First-principles data

[r2SCAN] YbSi₃ in I4/mmm, no. 139: elastic constant (C11) = 166 GPa, elastic constant (C12) = 32.9 GPa, elastic constant (C13) = 37.2 GPa, elastic constant (C33) = 139 GPa, elastic constant (C44) = 67.5 GPa, elastic constant (C66) = 55.2 GPa
[r2SCAN] UAs in Pm-3m: reflectance (450 nm) = 46 %, reflectance (550 nm) = 47 %, reflectance (633 nm) = 53 %, reflectance (650 nm) = 53 %
[r2SCAN+U] LiBaNpF₈ in P1, no. 1: volume = 16 Å³/atom
[r2SCAN] NbV₄Ni₄P₄ in I4/m, no. 87: electrons per atom (filled shells, Nb 4d) = 4.5, band centre from the Fermi level (filled shells, Nb 4d) = -2.95 eV, electrons per atom (filled shells, V 3d) = 4.1, band centre from the Fermi level (filled shells, V 3d) = -2.20 eV, electrons per atom (filled shells, Ni 3d) = 8.8, band centre from the Fermi level (filled shells, Ni 3d) = -2.50 eV
[r2SCAN+U] SrCoTeO6 in C2: bulk modulus = 110 GPa
[r2SCAN] K₄Pa₃TaN₈ in R3̄m, no. 166: r2SCAN gap without the coupling = 1.78 eV
[r2SCAN] Zr₁₂In₃Sb in Pmmm, no. 47: plasma frequency = 2.75 eV, rms Fermi velocity = 2.62 ×10⁵ m/s, resistivity times mean free path = 18.4 ×10⁻¹⁶ Ω m², lowest plasma frequency = 2.41 eV, highest plasma frequency = 2.94 eV, resistivity times mean free path along best axis = 16.1 ×10⁻¹⁶ Ω m²
[r2SCAN] MgPdGa in P-6m2: interband ε2 (3 eV) = 11, interband ε2 (5 eV) = 5.9
[r2SCAN] CaOsO₃ in Pnma, no. 62: states at the Fermi level = 0.30 per eV per atom
[r2SCAN] Sr₂PtSbO₆ in C2/m, no. 12: electron mass (along b) = 7.9 m_e, electron mass (at 7° from c) = 8.3 m_e, electron mass (at 7° from the normal to the bc plane) = 37 m_e
[r2SCAN+U+rVV10] MnTcBr₆ in P3̄1m, no. 162: energy above hull = 29 meV/atom, density = 4.50 g/cm³
[HSE06] La₉InGe₃S₂₁ in R3, no. 146: calculated band gap with spin-orbit coupling = 2.83 eV
[r2SCAN] La₂PtCuZn₄ in Amm2, no. 38: mean Bader basin volume (La) = 22.1 Å³, mean Bader basin volume (Pt) = 24.3 Å³, mean Bader basin volume (Cu) = 17.3 Å³, mean Bader basin volume (Zn) = 17.6 Å³
[r2SCAN+rVV10] Ag₂SiSe₃ in Cc, no. 9: gap slope with pressure = 9.5 meV/GPa, calculated gap slope with log volume = -0.35 eV, calculated least direct gap slope with log volume = -0.83 eV, hydrostatic bulk modulus = 36.5 GPa
[r2SCAN] Fr2RbCuF6 in Fm-3m: largest spin moment within a sphere = 1.22 μB
[r2SCAN+rVV10] Y₄SbAsTe₂ in P2/m, no. 10: permittivity at 633 nm (ε1) = 6.0, permittivity at 633 nm (ε2) = 4.4